DFT results

When an O vacancy plus H close to the interface between orthorhombic-phase HfO₂(100) and amorphous SiO₂ (0.3 Å into the orthorhombic HfO2 from interface 1) is calculated with r²SCAN (remark: one site in one model; the passivant doesn't stay bonded at the defect; its depth differs with its charge; not checked against measurements), the passivation reaction energy with H₂ molecules as atom reservoir (exothermic if negative), Fermi level at midgap of orthorhombic HfO₂ is -0.28 eV.
We ran HISS on W on Ga's site with added H near the interface of amorphous Al2O3 on β-Ga2O3(-201) (2.3 Å into the β-Ga2O3 from interface 1) (remark: one site in one model; the passivant doesn't stay bonded at the defect; its depth differs with its charge; not checked against measurements) and found that its passivation reaction energy (negative if exothermic) exchanging atoms with H2 molecules (Fermi level at mid-gap of β-Ga2O3) is -1.07 eV.